Computed values

[r²SCAN+rVV10] monoclinic La2MgPdO6 (P2_1/c): shear elastic modulus = 78 GPa, E = 200 GPa